First-principles data

1. Na2SnGeF4Br2 in Pm: r²SCAN volume per atom 20 A^3/atom
2. Sb₂Se₂Te in R3̄m: HSE calculated largest gap near EF 0.767 eV, calculated highest occupied to lowest unoccupied eigenvalue gap 0.767 eV
3. BaVS3 in Cmc21, (110) surface, 5.7 Å film: r²SCAN (remark: doubtful: this method may have relaxed the cell to another structure than the given one) calculated VBM–CBM gap 0.7 eV
4. WPt₆Au in P4/mmm, neutral W-on-Au antisite defect, 32-atom simulation cell, with respect to the elemental phases: mBEEF (remark: doubtful: it includes the strain energy of another functional's geometry) defect formation energy -0.4 eV